{"compound": "FrCrSe2", "space_group": "R3m", "system": "(11-20) surface, 3.9 Å film", "method": "DFT-PBEsol", "net moment [μB/atom]": 0.8}
{"compound": "strontium tin oxide Sr2SnO4", "space_group": "P4_2/ncm", "system": "substitutional Re on the Sn site, substituted fraction x = 1/4", "method": "DFT (LDA)", "remark": "doubtful: it includes the strain energy of another functional's geometry", "substitution energy [eV]": 1.2}
{"compound": "LiSO3F", "space_group": "C2/m", "system": "2D form, 2 ML", "method": "DFT (LDA)", "electron affinity [eV]": 2.3}
{"compound": "Co2PtNi2", "space_group": "I4/mmm", "system": "(110) surface, 7.3 Å film", "method": "r2SCAN+rVV10", "density of states within about 0.2 eV of the Fermi level [states/eV per atom]": 1.072, "spin polarisation near the Fermi level [%]": -68.84, "largest spin moment on one atom [μB]": 2.103}